First-principles data

With r²SCAN, we obtain for VCu2Ge in I4/mmm (-2% uniaxial strain along [110]) a unit-cell edge length a of 3.547 Å, a cell parameter along the c axis of 8.152 Å, a mass density of 8.117 g/cc, a mean nearest-neighbour (NN) spacing of 2.484 Å, a shortest Ge–neighbor distance in the first coordination shell of 2.484 Å and a maximum first-shell bond length around germanium of 2.702 Å.
Calculations on Co1 Ge1 Rh1 Ti1 in No. 160 (+0.8% biaxial strain in the (0001) plane) with GGA-PBEsol yield a unit-cell edge length a of 4.241 Å, a cell parameter along the c axis of 10.20 Å, a mass density of 8.856 g/cc, a mean nearest-neighbour (NN) spacing of 2.536 Å, a shortest Co–neighbor distance in the first coordination shell of 2.517 Å and a maximum first-shell bond length around cobalt of 2.602 Å.
With HSE, we obtain for β-quartz silica a unit-cell edge length a of 5.064 Å, a cell parameter along the c axis of 5.542 Å, a mass density of 2.432 g/cc and a mean nearest-neighbour (NN) spacing of 1.608 Å. Measurements on it find a = 5.01, c = 5.47 Å (β-quartz) and a density of 2.53 g/cm³ (β-quartz, high-temperature phase).
Calculations on Co1 Fe2 Ir7 Ni2 in No. 35 with GGA-PBEsol yield a unit-cell edge length a of 5.250 Å, a b-axis lattice constant of 15.65 Å, a cell parameter along the c axis of 7.412 Å, a mass density of 17.81 g/cc and a mean nearest-neighbour (NN) spacing of 2.550 Å.